Calculated properties

formula & symmetry & case & theory & remark & substitution energy [eV] \\
\hline
Mg3CdTe4 & P-4m2 & I substituting for Te (next to 2 Cd and 2 Mg), 1 in 16 & DFT (PBEsol) & - & 1.0 \\
Al₄Ni₃Pt & I4/mmm, tetragonal & In on the Al site, site fraction 1/16 & vdW-DF2 & doubtful: it includes the strain energy of another functional's geometry & 2.0 \\
BiAuPd₂ & Fm-3m, cubic & Si on the Bi site, site fraction 1/8 & r2SCAN+SOC & doubtful & -0.8 \\
Bi₂RuZr₆ & P31m, trigonal & Ta on the Zr site (13-fold site), site fraction 1/18 & DFT-LDA & doubtful: it includes the strain energy of another functional's geometry & 1.5 \\
trirutile Ta₂ZnO₆ & - & Na on the Ta site, site fraction 1/8 & BEEF-vdW & doubtful: it includes the strain energy of another functional's geometry & 12.6 \\
Al₄TaSc & F-43m, cubic & Hf on the Sc site, site fraction 1/4 & DFT (PBEsol) & - & 0.1 \\
keithconnite (Pd₂₀Te₇) & - & Pt on the Pd site (site 3 of 4), site fraction 1/20 & r2SCAN meta-GGA & - & 0.5 \\
CoIr₉Ru₂ & P4/mmm, tetragonal & Ga on the Co site, site fraction 1/4 & r2SCAN meta-GGA & doubtful: it includes the strain energy of another functional's geometry & -0.8 \\
FeHf₆Te₂ & P31m, trigonal & P on the Te site, site fraction 1/6 & DFT-LDA & doubtful: it includes the strain energy of another functional's geometry & -1.5 \\
Ba₃SiO₅ & I4/mcm, tetragonal & Na on the Ba site (10-fold site), site fraction 1/12 & DFT (PBEsol) & - & 4.1 \\
BiSbAs2 & Pm & Si substituting for As (next to 2 Bi and 4 Sb), 1 in 16 & HSE06 hybrid DFT & doubtful: it includes the strain energy of another functional's geometry & 0.8 \\
Ti₂CAs & R-3m, rhombohedral & Nb on the Ti site, site fraction 1/14 & rMS-RPBEl & doubtful: it includes the strain energy of another functional's geometry & 0.5 \\
Cu₄Pd₃ & R-3, rhombohedral & Zn on the Cu site (next to 8 Cu), site fraction 1/16 & HSE06 hybrid DFT & doubtful: it includes the strain energy of another functional's geometry & -0.7 \\
triclinic NbS₃ & - & Ta on the Nb site (site 1 of 2), site fraction 1/8 & r2SCAN+D3(BJ)+SOC & doubtful: it includes the strain energy of another functional's geometry & 0.2 \\
TiB & Pnma & Se substituting for B, 1 in 16 & DFT (PBEsol) & - & 1.1 \\
PtTe & R-3m, rhombohedral & Sn on the Pt site, site fraction 1/14 & MS-PBEl & doubtful: it includes the strain energy of another functional's geometry & 0.9 \\
MgNa₄Si₂Se₆ & C2, monoclinic & P on the Si site, site fraction 1/4 & DFT (PBEsol) & - & 1.8 \\
InAuHf & P-6m2, hexagonal & Al on the In site, site fraction 1/12 & PET-OMat-S (machine-learned potential) & - & -0.8 \\
SnLa₂SrO₆ & P2₁/c, monoclinic & Nb on the Sn site, site fraction 1/4 & r2SCAN meta-GGA & - & -2.9 \\
ZnHgS₂ & P-4m2, tetragonal & Cl on the S site, site fraction 1/16 & DFT-LDA & - & 0.4 \\
InIr₂Sc₄ & R-3m, rhombohedral & Pt on the Ir site, site fraction 1/8 & r2SCAN meta-GGA & - & -0.5 \\
Ga₂ZnIr₃Mg₃ & P-62m, hexagonal & Ag on the Ir site, site fraction 1/9 & PET-OMat-S (machine-learned potential) & - & 0.9 \\
Zr5Sn3P & P63/mcm & Cd substituting for Sn, 1 in 12 & DFT (PBEsol) & - & 1.6 \\
Cd₅Mg₃Te₈ & Pm, monoclinic & Bi on the Te site (site 4 of 8), site fraction 1/16 & MS0 & doubtful: it includes the strain energy of another functional's geometry & 2.4 \\
SnPb₄Se₂Te₃ & Fmm2, orthorhombic & Bi on the Pb site (site 3 of 4), site fraction 1/12 & r2SCAN meta-GGA & doubtful & 1.3 \\
Mo₂W₂STe₇ & P3m1, trigonal & Cr on the W site (next to 6 Te), site fraction 1/6 & HSE06 hybrid DFT & doubtful: it includes the strain energy of another functional's geometry & 1.4 \\
Nb₄Ba₅LiO₁₅ & R-3m, rhombohedral & S on the O site (site 1 of 3), site fraction 1/15 & SevenNet-0 (machine-learned potential) & - & 3.0 \\
Cd₂Mg₂STe₃ & Pm, monoclinic & As on the S site, site fraction 1/4 & optB88-vdW & doubtful: it includes the strain energy of another functional's geometry & 2.4 \\
ScNa₂SbSe₄ & P2/m, monoclinic & Sn on the Sb site, site fraction 1/4 & HSE06 hybrid DFT & doubtful: it includes the strain energy of another functional's geometry & 0.0 \\
BaAuSn3 & I4mm & In substituting for Au, 1 in 5 & r2SCAN+SOC & doubtful: it includes the strain energy of another functional's geometry & 1.0 \\
stannite Cu2ZnGeS4 & I-42m & Sn substituting for Cu, 1 in 10 & SG4 & - & 2.3 \\
Rh₆WMg & P4/mmm, tetragonal & Al on the Mg site, site fraction 1/4 & DFT (PBEsol) & - & -1.2 \\